First-principles data

oxidative addition RuCl4(g) + N2H4(g) → Ru(NH2)2Cl4(g) / ωB97X-D3(BJ) (remark: spin-contaminated; a species has a lower, rearranged form; the path may end in a higher isomer of the product) / N–N distance of the broken bond in the product: 3.88 Å / Mayer bond index of the former N–N bond in the product: 0.07 / d(Ru-N), shorter new bond, product: 1.84 Å / MBO of the shorter newly formed Ru–N bond in the product: 1.26 / product Ru-N bond length, longer new bond: 2.06 Å / longer new Ru-N bond in the product, Mayer bond order: 0.56